Computed values

Formula	Space group	Theory	Result
Sr2Pd6CuGe	C2/m	DFT-r2SCAN	unscreened free-carrier plasma energy ħω_p 3.73 eV; smallest principal Drude plasma energy ħω_p 3.39 eV; lowest-energy plasmon 9.02 eV; plasmonic FOM (−Re ε/Im ε) at 633 nm 0.03; solar absorptance of an opaque sample 46 %; daylight transmittance of a 10 nm film 24 %
CsAuCl4	C2/c	r2SCAN+rVV10 shifted to the HSE06 gap	refractive index at 589 nm normal to the ab plane 1.83; nb(589 nm) 2.02; refractive index along the a axis at 589 nm 2.15
In2AlN3	Cmc21	r2SCAN shifted to the HSE06 gap	static index of refraction (electronic only) 2.35; electronic contribution to the dielectric constant 5.54; n at 589 nm 2.67; Δn (long-wavelength limit) 0.008; birefringence at 589 nm 0.016; direct-transition absorption onset at α = 1 × 10⁴ cm⁻¹ 2.09 eV
SrHf4(AsO4)6	R-3	DFT-r2SCAN	stiffness matrix element C15 -1.6 GPa
TiP2	Pnma	DFT-r2SCAN	spectral reflectance R(λ) at 450 nm 52 %; spectral reflectance R(λ) at 550 nm 52 %; spectral reflectance R(λ) at 633 nm 49 %; spectral reflectance R(λ) at 650 nm 49 %
Na6MoN4	P63mc	DFT-r2SCAN	volume per atom 14.6 Å3/atom
K3LaNp2Te6	C2/m	r2SCAN+rVV10	saturation magnetisation μ_0M_s 0.21 T
Rh5Ir4Cu	P4/mmm	DFT-r2SCAN	unscreened free-carrier plasma energy ħω_p 7.09 eV; smallest principal Drude plasma energy ħω_p 5.39 eV; plasmonic FOM (−Re ε/Im ε) at 633 nm 0.79; solar absorptance of an opaque sample 19 %; daylight transmittance of a 10 nm film 10 %; width of the photon-energy range with hyperbolic dispersion 0.00 eV
C10H18BaN2O18	C2/m	r2SCAN+rVV10	E_above_hull 79 meV per atom; atomisation energy per atom 4.76 eV per atom; ρ 2.24 g/cm³
LiBa2N	P42/nmc	r2SCAN+rVV10	N quadrupolar coupling constant CQ (absolute value) 0.418 MHz; highest pure quadrupole resonance frequency of nitrogen 0.331 MHz
Ba2LaFe2O7	I4/mmm	r2SCAN+U	rigidity modulus 64.6 GPa; elastic modulus (E) 167 GPa; Poisson ratio 0.29; ρ 6.43 g/cm³; K 131 GPa; universal anisotropy index A^U 0.20
Sr5Se7	P-1	r2SCAN+rVV10	m*_DOS (electrons) 2.2 m_e; conduction band effective density of states Nc at 300 K 8e+19 per cm³; energy separation to the next conduction band 0.95 eV; effective mass of a hole (m*h) 1.7 m_e; density of states effective mass of holes 3.8 m_e; effective DOS Nv (T = 300 K) 1.9e+20 per cm³